Crystal & Symmetry & Theory & Result \\
\hline
Sr4RhSn & C2/c & DFT-r2SCAN & average QTAIM charge of Sr 1.14 e; average QTAIM charge of Rh -2.08 e; average QTAIM charge of Sn -2.48 e \\
orthorhombic SrAg₂F₄ & Cmmm & r2SCAN+SOC & valence-band spin splitting Δv 0.00 meV; valence-band linear Rashba/Dresselhaus spin-splitting coefficient 0.00 eV Å; conduction-band spin splitting 0.00 meV; conduction-band spin-splitting coefficient α 0.00 eV Å \\
rhombohedral NaTbSe₂ & R3̄m & r2SCAN+rVV10 shifted to the HSE06 gap & ordinary index no at 589 nm (E ⊥ c) 2.57; refractive index nc at 589 nm 2.40 \\
cubic V₄Al₄₁ & F4̄3m & DFT-r2SCAN & closest V–Al contact distance 2.54 Å; dNN(Al–Al) 2.66 Å \\
Tl2LaMnBr8 & P-1 & r2SCAN+U+rVV10 & hull distance 113 meV/atom; crystal density 5.34 g/cm^3; spin-orbit-corrected formation energy per atom -1.287 eV atom⁻¹ \\
tetragonal LaRhGeN & P4/nmm & DFT-r2SCAN & main component Vzz of the EFG tensor at La -15.0 ×10²¹ V/m²; asymmetry parameter of the electric field gradient at La 0.00; La quadrupolar coupling constant CQ (absolute value) 74.8 MHz; highest-frequency La NQR line 16.0 MHz; main component Vzz of the EFG tensor at Rh 3.35 ×10²¹ V/m²; asymmetry parameter of the electric field gradient at Rh 0.00 \\
tetragonal MgIrZn₂ & I4/mmm & DFT-r2SCAN & computed energy gap including spin-orbit interaction 0.00 eV \\
Cu2(OH)3Cl & Pnma & DFT-r2SCAN & closest O–H contact distance 0.97 Å; closest Cu–O contact distance 1.93 Å; closest H–Cl contact distance 2.08 Å \\
trigonal AlCr₃O₆ & P3̄m1 & r2SCAN+U & V/N 10.3 Å³/atom \\
tetragonal Sr₂Pd₃AgIn₄ & P4̄m2 & DFT-r2SCAN & average QTAIM charge of Sr 1.43 e; average QTAIM charge of Pd -1.00 e; average QTAIM charge of Ag -0.59 e; average QTAIM charge of In 0.18 e \\
PbTcF6 & C2/m & DFT-r2SCAN & closest Tc–F contact distance 1.94 Å; closest Pb–F contact distance 2.45 Å \\
trigonal WMoCr & P3m1 & DFT-r2SCAN & reflectivity for light of wavelength 450 nm 58 %; reflectivity for light of wavelength 550 nm 59 %; reflectivity for light of wavelength 633 nm 58 %; reflectivity for light of wavelength 650 nm 58 % \\
cubic PuPt₅ & F4̄3m & DFT-r2SCAN & Drude plasma frequency 3.13 eV; rms band velocity at the Fermi level 2.83 ×10⁵ m/s; ρ0λ product 16.4 ×10⁻¹⁶ Ω m² \\
tetragonal Li₂CaZrF₈ & I4̄ & DFT-r2SCAN & electron density-of-states effective mass 32 m0; Nc at 300 K 4.5e+21 per cm³; splitting between the lowest and second-lowest conduction bands 0.98 eV; hole effective mass 10 m0; hole density-of-states effective mass 21 m0; effective density of states at the valence band edge at 300 K 2.4e+21 per cm³ \\
MgPd3In3 & R-3m & DFT-r2SCAN & number of electrons in occupied 4d states per Pd atom 9.4; normalized first moment of the occupied Pd 4d projected density of states about EF -3.43 eV; number of electrons in occupied 5s states per In atom 1.1; normalized first moment of the occupied In 5s projected density of states about EF -6.28 eV; number of electrons in occupied 5p states per In atom 2.2; normalized first moment of the occupied In 5p projected density of states about EF -3.35 eV \\
orthorhombic TlGdZnSe₃ & Cmcm & r2SCAN+rVV10 shifted to the HSE06 gap & computed optical absorption onset relative to Eg 0.11 eV; direct absorption onset at α = 10 μm⁻¹ 3.36 eV; α_dir(589 nm) 0.00 per μm; maximum theoretical PV efficiency for a 0.5-micrometer-thick absorber (direct absorption only) 6.5 % \\
tetragonal VW₄Cr & P4/mmm & DFT-r2SCAN & V/N 14.7 Å³/atom \\
cubic Mg₃HgSe₄ & P4̄3m & GW (G0W0@r2SCAN) & computed energy band gap 2.94 eV \\
orthorhombic K₄BiH & Cmcm & r2SCAN+rVV10 & main component Vzz of the EFG tensor at Bi -10.9 ×10²¹ V/m²; asymmetry parameter of the electric field gradient at Bi 0.13; Bi quadrupolar coupling constant CQ (absolute value) 111 MHz; highest-frequency Bi NQR line 18.6 MHz; main component Vzz of the EFG tensor at H -0.108 ×10²¹ V/m²; asymmetry parameter of the electric field gradient at H 0.28 \\
orthorhombic Zr₄MnN₂ & Cmcm & DFT-r2SCAN & stiffness matrix element C11 293 GPa; stiffness matrix element C12 94.4 GPa; stiffness matrix element C13 74.4 GPa; stiffness matrix element C22 267 GPa; stiffness matrix element C23 81.8 GPa; stiffness matrix element C33 276 GPa \\
monoclinic CsRbMnBr₄ & P2₁/m & r2SCAN+U+rVV10 & average QTAIM charge of Cs 0.86 e; average QTAIM charge of Rb 0.85 e; average QTAIM charge of Mn 1.27 e; average QTAIM charge of Br -0.74 e \\
orthorhombic MgAu₄Ga & Cmmm & DFT-r2SCAN & ρλ product along the least favorable axis 12.1 ×10⁻¹⁶ Ω m² \\
C24H28LiN8S4Sm & I-4 & r2SCAN+rVV10 & conduction-band effective mass 5.50 m0 \\
orthorhombic Ta₂Co₃ & Fdd2 & DFT-r2SCAN & interband imaginary permittivity ε″ at 3 eV 21; interband imaginary permittivity ε″ at 5 eV 13 \\
monoclinic Sr₃Zn₄Ga₂ & C2/m & DFT-r2SCAN & interband imaginary permittivity ε″ at 3 eV 5.6; interband imaginary permittivity ε″ at 5 eV 4.0 \\
K2CoO3 & Cmcm & r2SCAN+U & formation energy -1.39 eV atom⁻¹ \\
orthorhombic Cu₂Mn₂O₇ & Fdd2 & r2SCAN+U & computed smallest direct band-gap energy Eg,dir 0.60 eV \\
Ta4W3 & R-3m & DFT-r2SCAN & unscreened plasma energy of the conduction electrons 7.30 eV; unscreened plasma energy (minimum over polarisation directions) 7.18 eV; lowest bulk plasmon energy 23.84 eV; solar absorptance at zero transmittance 35 %; visible transmittance T_vis at a film thickness of 10 nm 21 %; hyperbolic spectral bandwidth Δ(ħω) 0.00 eV \\
orthorhombic MnVF₅·2H₂O & Imma & r2SCAN+U & hole eff. mass (b direction) 4.7 m0; effective hole mass parallel to a 9.4 m0; hole effective mass along the c axis 13 m0 \\
LaTiNbO6 & Pna21 & DFT-r2SCAN & crystal density 5.50 g/cm^3 \\
monoclinic C₈H₄N₂S₂ & P2₁/c & r2SCAN+rVV10 & splitting of the top two valence bands 0.00 eV \\
cubic Ca₃Fe₄P₄ & I4̄3m & DFT-r2SCAN & shear modulus G 52.4 GPa; elastic modulus (E) 127 GPa; Poisson's ratio ν 0.21; crystal density 4.25 g/cm^3; B 72.8 GPa; Ranganathan–Ostoja-Starzewski anisotropy index 0.24 \\